Computed values

compound	symmetry	system	method	remark	result
cobalt monoaluminide	Pm-3m	free-standing 1.87 nm thick (111) film, 23 atomic planes, top and bottom surfaces terminated by aluminum	PBEsol	not checked against measurements	excess energy over the bulk crystal (0 K, surplus atoms referred to Al metal) 0.148 eV/atom; excess energy per nominal surface area (0 K, surplus atoms referred to Al metal) 1.97 J/m²
ruthenium monoaluminide	Pm-3m	free-standing 1.12 nm thick (111) film, 13 atomic planes, top and bottom surfaces terminated by aluminum	RPBE on rescaled r2SCAN geometries	not checked against measurements	excess energy over the bulk crystal (0 K, surplus atoms referred to Al metal) 0.258 eV/atom; excess energy per nominal surface area (0 K, surplus atoms referred to Al metal) 1.70 J/m²
scandium trialuminide	Pm-3m	free-standing 1.73 nm diameter [100] nanowire, 56 atoms per unit cell, composition Al42Sc14	PBEsol on rescaled r2SCAN geometries	not checked against measurements	excess energy over the bulk crystal (0 K) 0.417 eV/atom; excess energy per nominal surface area (0 K) 1.70 J/m²
elemental ruthenium	P63/mmc	free-standing 0.99 nm diameter [0001] nanowire, 24 atoms/cell	r2SCAN	not checked against measurements; magnetic here, unlike the bulk, perhaps spuriously	excess energy over the bulk crystal (0 K) 1.194 eV/atom; excess energy per nominal surface area (0 K) 3.48 J/m²